- 3C-SiC (space group F-43m), Ag on Si's site, net spin 3 μB at charge 0 and 2 μB at charge -1: HISS (remark: the spin is unsure; such values missed their lab check) vertical emission energy for radiative capture of an electron by the defect in charge state 0 0.55 eV, optical ionization energy (vertical) for electron detrapping from charge -1 1.12 eV, vertical emission energy for radiative capture of a hole by the defect in charge state -1 1.63 eV, vertical photoionization energy for hole emission from charge state 0 2.20 eV
- alpha-GaN, pair made of a Ga monovacancy and a substitutional Fe impurity at the Ga site, net spin 6 μB at charge -2 and 5 μB at charge -3, in a metastable form at charge -3: HISS (remark: the spin is unsure; such values missed their lab check) vertical emission energy for radiative capture of an electron by the defect in charge state -2 0.67 eV, optical ionization energy (vertical) for electron detrapping from charge -3 2.12 eV, vertical emission energy for radiative capture of a hole by the defect in charge state -3 1.94 eV, vertical photoionization energy for hole emission from charge state -2 3.39 eV
- HfZrO4 (space group Pc), substitutional Rh impurity at the Hf site, net spin 1 μB at charge -4 and 0 μB at charge -5, in a metastable form at charge -5: HISS (remark: it has rearranged away from the named sites; one charge is never the lowest (negative U); the host also self-traps holes; such values missed their lab check) vertical emission energy for radiative capture of a hole by the defect in charge state -5 4.82 eV
- α-Al2O3 (space group R-3c), Hg on Al's site, net spin 0 μB at charge -1 and 1 μB at charge -2: DD-r²SCAN (remark: such values missed their lab check) vertical emission energy for radiative capture of an electron by the defect in charge state -1 0.22 eV, optical ionization energy (vertical) for electron detrapping from charge -2 3.10 eV, vertical emission energy for radiative capture of a hole by the defect in charge state -2 7.05 eV, vertical photoionization energy for hole emission from charge state -1 9.93 eV
- 3C-GaP, substitutional Co impurity at the Ga site, net spin 2 μB at charge 0 and 3 μB at charge -1: DFT (r2SCAN) (remark: depends on the cell's size; such energies were too low in their lab check) vertical emission energy for radiative capture of an electron by the defect in charge state 0 1.57 eV, optical ionization energy (vertical) for electron detrapping from charge -1 1.71 eV, vertical emission energy for radiative capture of a hole by the defect in charge state -1 0.14 eV, vertical photoionization energy for hole emission from charge state 0 0.28 eV
- hexagonal La2O3, substitutional N impurity at the O site, net spin 1 μB at charge +2 and 0 μB at charge +1: DD-r²SCAN (remark: one charge is never the lowest (negative U); the host also self-traps holes; such values missed their lab check) vertical emission energy for radiative capture of a hole by the defect in charge state +1 1.23 eV, vertical photoionization energy for hole emission from charge state +2 3.84 eV
- hafnon (HfSiO4), substitutional Cu impurity at the Hf site, net spin 3 μB at charge 0 and 2 μB at charge -1: HISS (remark: the same atoms are lower as another defect; the spin is unsure; a lower electronic state was found; such values missed their lab check) vertical emission energy for radiative capture of an electron by the defect in charge state 0 5.24 eV, optical ionization energy (vertical) for electron detrapping from charge -1 7.94 eV, vertical emission energy for radiative capture of a hole by the defect in charge state -1 0.27 eV, vertical photoionization energy for hole emission from charge state 0 2.97 eV
- bixbyite In2O3 (space group Ia-3), pair made of an O monovacancy and a substitutional N impurity at the O site, net spin 1 μB at charge +2 and 0 μB at charge +1, in a metastable form at charge +2: hybrid DFT (HSE06) (remark: one charge is never the lowest (negative U); such energies were too low in their lab check) vertical emission energy for radiative capture of an electron by the defect in charge state +2 0.61 eV, optical ionization energy (vertical) for electron detrapping from charge +1 2.58 eV
- beta-Si3N4, pair made of a N monovacancy and a substitutional B impurity at the Si site, on the N site with 3 Si neighbours at a mean 1.73 Å, net spin 1 μB at charge +1 and 0 μB at charge 0: DD-r²SCAN (remark: one charge is never the lowest (negative U); such values missed their lab check) vertical emission energy for radiative capture of an electron by the defect in charge state +1 3.75 eV, vertical photoionization energy for hole emission from charge state +1 3.20 eV
- rutile GeO2 (space group P42/mnm), Ni on Ge's site, net spin 1 μB at charge -1 and 2 μB at charge -2: hybrid DFT (HSE06) (remark: such energies were too low in their lab check) vertical emission energy for radiative capture of an electron by the defect in charge state -1 0.48 eV, optical ionization energy (vertical) for electron detrapping from charge -2 2.61 eV, vertical emission energy for radiative capture of a hole by the defect in charge state -2 1.16 eV, vertical photoionization energy for hole emission from charge state -1 3.29 eV
- rutile TiO2 (space group P42/mnm), substitutional Co impurity at the Ti site, net spin 4 μB at charge -1 and 3 μB at charge -2: HISS (remark: the spin is unsure; depends on the cell's size; such values missed their lab check) vertical emission energy for radiative capture of an electron by the defect in charge state -1 1.67 eV, optical ionization energy (vertical) for electron detrapping from charge -2 3.49 eV
- monoclinic HfO2, pair made of a Li interstitial defect and a substitutional Ti impurity at the Hf site, net spin 1 μB at charge 0 and 2 μB at charge -1: hybrid DFT (HSE06) (remark: the host also self-traps holes; such energies were too low in their lab check) vertical emission energy for radiative capture of a hole by the defect in charge state -1 3.97 eV
- monoclinic ZrO2 (space group P21/c), interstitial C, net spin 0 μB at charge +4 and 1 μB at charge +3, in a metastable form at charge +3: hybrid DFT (HSE06) (remark: one charge is never the lowest (negative U); such energies were too low in their lab check) vertical emission energy for radiative capture of an electron by the defect in charge state +4 0.63 eV, optical ionization energy (vertical) for electron detrapping from charge +3 4.20 eV
- InGaZnO4 (space group P2/m), pair made of an In monovacancy and a substitutional Si impurity at the Ga site, with its cations ordered, on the In site with 6 O neighbours at a mean 2.19 Å, net spin 2 μB at charge 0 and 1 μB at charge -1: HISS (remark: one charge is never the lowest (negative U); the same atoms are lower as another defect; such values missed their lab check) vertical emission energy for radiative capture of an electron by the defect in charge state 0 1.07 eV, optical ionization energy (vertical) for electron detrapping from charge -1 3.71 eV, vertical emission energy for radiative capture of a hole by the defect in charge state -1 0.33 eV, vertical photoionization energy for hole emission from charge state 0 2.97 eV
- wurtzite AlN, substitutional Ag impurity at the Al site, net spin 2 μB at charge 0 and 1 μB at charge -1: DFT (r2SCAN) (remark: such energies were too low in their lab check) vertical emission energy for radiative capture of an electron by the defect in charge state 0 3.08 eV, optical ionization energy (vertical) for electron detrapping from charge -1 4.03 eV, vertical emission energy for radiative capture of a hole by the defect in charge state -1 0.88 eV, vertical photoionization energy for hole emission from charge state 0 1.83 eV
- zinc-blende GaAs, pair made of a H interstitial defect and a Ga-on-As antisite, net spin 1 μB at charge 0 and 0 μB at charge -1: DD-r²SCAN (remark: such values missed their lab check) vertical emission energy for radiative capture of an electron by the defect in charge state 0 0.64 eV, optical ionization energy (vertical) for electron detrapping from charge -1 1.05 eV, vertical emission energy for radiative capture of a hole by the defect in charge state -1 0.29 eV, vertical photoionization energy for hole emission from charge state 0 0.70 eV
- Si-I, pair made of an O interstitial defect and Au at a substitutional site, net spin 0 μB at charge +1 and 1 μB at charge 0: HISS (remark: such values missed their lab check) vertical emission energy for radiative capture of an electron by the defect in charge state +1 0.94 eV, optical ionization energy (vertical) for electron detrapping from charge 0 1.18 eV, vertical emission energy for radiative capture of a hole by the defect in charge state 0 0.25 eV, vertical photoionization energy for hole emission from charge state +1 0.48 eV
- β-Ga2O3, substitutional S impurity at the O site, on the O site with 3 Ga neighbours at a mean 1.91 Å, net spin 1 μB at charge +1 and 0 μB at charge 0: hybrid DFT (HSE06) (remark: one charge is never the lowest (negative U); such energies were too low in their lab check) vertical emission energy for radiative capture of an electron by the defect in charge state +1 1.97 eV, optical ionization energy (vertical) for electron detrapping from charge 0 4.04 eV